According to HISS, Au on Hf's site in HfZrO4 (Pc) (net spin 0 μB at charge +1 and 1 μB at charge 0) (remark: such values missed their lab check) has a vertical emission energy for radiative electron capture at charge state +1 of 2.82 eV and a Franck-Condon photoionization energy for electron release from charge 0 of 6.39 eV.
According to HISS, Se on a lattice site neighboring a Ni interstitial in Si-I (total spin moment of 0 μB in the +2 charge state and 1 μB in the +1 charge state) (remark: such values missed their lab check) has a vertical emission energy for radiative electron capture at charge state +2 of 0.62 eV, a Franck-Condon photoionization energy for electron release from charge +1 of 0.75 eV, a vertical emission energy for recombination of a valence band hole with the defect in charge state +1 of 0.67 eV and an E_opt (vertical), hole photoionization to the valence band from charge +2 of 0.80 eV.
According to DD-r2SCAN, a W interstitial in α-Al₂O₃ (R3̄c, #167) (μ_tot(q = +6) = 0 μB, μ_tot(q = +5) = 1 μB, q = +5 in a metastable atomic configuration) (remark: the same atoms are lower as another defect; one charge is never the lowest (negative U); an unsure charge correction; such values missed their lab check) has a vertical emission energy for radiative electron capture at charge state +6 of 7.86 eV and an E_opt (vertical), hole photoionization to the valence band from charge +6 of 2.29 eV.
According to hybrid DFT (HSE06), an Y-for-Hf substitution neighboring an O-site vacancy in m-HfO₂ (O site type: 3 × Hf at mean 2.08 Å, spin polarization 1 μB at q = 0 and 0 μB at q = -1) (remark: such energies were too low in their lab check) has a vertical emission energy for radiative electron capture at charge state 0 of 0.27 eV and a Franck-Condon photoionization energy for electron release from charge -1 of 2.13 eV.
At the HISS level, a Li-for-Ga substitution neighboring a Be interstitial in wurtzite GaN (P6₃mc, #186) (total spin moment of 1 μB in the +1 charge state and 0 μB in the 0 charge state) (remark: it has rearranged away from the named sites; the same atoms are lower as another defect; such values missed their lab check) shows a vertical emission energy for radiative electron capture at charge state +1 of 2.62 eV and an E_opt (vertical), hole photoionization to the valence band from charge +1 of 1.44 eV.
According to DD-r2SCAN, a C-for-O substitution in monoclinic ZrO₂ (O site type: 3 × Zr at mean 2.09 Å, spin polarization 0 μB at q = +4 and 1 μB at q = +3) (remark: it has rearranged away from the named sites; such values missed their lab check) has a vertical emission energy for radiative electron capture at charge state +4 of 1.85 eV and a Franck-Condon photoionization energy for electron release from charge +3 of 4.46 eV.
According to DD-r2SCAN, a N-for-O substitution neighboring a H interstitial in InGaZnO₄ (P2/m, #10) (with an ordered cation distribution, O site with local environment 2 Ga + 2 Zn, mean neighbour distance 2.03 Å, net spin moment 1 μB when the charge is +1 and 0 μB when it is 0, in a metastable geometry when it is +1) (remark: one charge is never the lowest (negative U); the pair isn't bound at some charges; such values missed their lab check) has a vertical emission energy for radiative electron capture at charge state +1 of 1.40 eV and an E_opt (vertical), hole photoionization to the valence band from charge +1 of 2.68 eV.
At the hybrid DFT (HSE06) level, a F-for-O substitution neighboring an O-site vacancy in alpha-quartz SiO₂ (μ_tot(q = +3) = 0 μB, μ_tot(q = +2) = 1 μB, q = +3 in a metastable atomic configuration) (remark: one charge is never the lowest (negative U); the pair isn't bound at some charges; an unsure charge correction; such energies were too low in their lab check) shows a vertical emission energy for radiative electron capture at charge state +3 of 3.59 eV and an E_opt (vertical), hole photoionization to the valence band from charge +3 of 4.23 eV.
At the DD-r2SCAN level, a Ge-for-La substitution in hexagonal La₂O₃ (P3̄m1, #164) (μ_tot(q = 0) = 1 μB, μ_tot(q = -1) = 0 μB, q = 0 in a metastable atomic configuration) (remark: one charge is never the lowest (negative U); the host also self-traps holes; such values missed their lab check) shows a vertical emission energy for recombination of a valence band hole with the defect in charge state -1 of 1.64 eV and an E_opt (vertical), hole photoionization to the valence band from charge 0 of 4.31 eV.
According to DFT (r2SCAN), B on N's site in BN (F-43m) (net spin 1 μB at charge +1 and 2 μB at charge 0) (remark: the spin is unsure; such energies were too low in their lab check) has a vertical emission energy for radiative electron capture at charge state +1 of 3.11 eV, a Franck-Condon photoionization energy for electron release from charge 0 of 4.83 eV, a vertical emission energy for recombination of a valence band hole with the defect in charge state 0 of 0.17 eV and an E_opt (vertical), hole photoionization to the valence band from charge +1 of 1.88 eV.
At the HISS level, a Na-for-Ga substitution in β-Ga₂O₃ (C2/m, #12) (Ga site type: 6 × O at mean 2.00 Å, spin polarization 1 μB at q = -1 and 0 μB at q = -2) (remark: such values missed their lab check) shows a vertical emission energy for radiative electron capture at charge state -1 of 1.84 eV and a Franck-Condon photoionization energy for electron release from charge -2 of 4.67 eV.
According to hybrid DFT (HSE06), B on Al's site next to interstitial H in wurtzite AlN (P63mc) (net spin 0 μB at charge +1 and 1 μB at charge 0) (remark: one charge is never the lowest (negative U); such energies were too low in their lab check) has a vertical emission energy for radiative electron capture at charge state +1 of 0.42 eV, a Franck-Condon photoionization energy for electron release from charge 0 of 2.47 eV, a vertical emission energy for recombination of a valence band hole with the defect in charge state 0 of 3.12 eV and an E_opt (vertical), hole photoionization to the valence band from charge +1 of 5.17 eV.
At the DFT (r2SCAN) level, B on a lattice site neighboring a lattice vacancy in C (Fd3̄m, #227) (total spin moment of 1 μB in the 0 charge state and 2 μB in the -1 charge state) (remark: such energies were too low in their lab check) shows a vertical emission energy for radiative electron capture at charge state 0 of 2.83 eV, a Franck-Condon photoionization energy for electron release from charge -1 of 3.11 eV, a vertical emission energy for recombination of a valence band hole with the defect in charge state -1 of 1.25 eV and an E_opt (vertical), hole photoionization to the valence band from charge 0 of 1.52 eV.